Calculated properties

Ba2YCu3O8 [P4/mmm], at 8 GPa / PBEsol / average volume per atom 11.5 Å^3/atom